{"formula": "dissociative electron attachment to gas-phase V(SiH3)Cl3 yielding Cl⁻ and V(SiH3)Cl2", "xc": "PBE0-D3(BJ)//ωB97X-D3(BJ)", "remark": "not checked against measurements", "0 K thermochemical limit for the reaction [eV]": -0.10}
{"formula": "the gas-phase ion-pair formation e⁻ + TaCl4(acac) → TaCl3(acac)⁺ + Cl⁻ + e⁻", "case": "acac: acetylacetonato", "xc": "B2GP-PLYP-D3(BJ)//ωB97X-D3(BJ)", "remark": "not checked against measurements", "0 K thermochemical limit for the reaction [eV]": 6.48}
{"formula": "gas-phase dissociative electron attachment e⁻ + ZnMe(OMe) → ZnMe⁻ + OCH3", "xc": "B2GP-PLYP-D3(BJ)//ωB97X-D3(BJ)", "remark": "not checked against measurements", "0 K thermochemical limit for the reaction [eV]": 2.97}
{"formula": "the gas-phase dissociative electron attachment e⁻ + TiCpF → TiF + Cp⁻", "xc": "ωB97M-V//ωB97X-D3(BJ)", "remark": "not checked against measurements", "0 K thermochemical limit for the reaction [eV]": 2.61}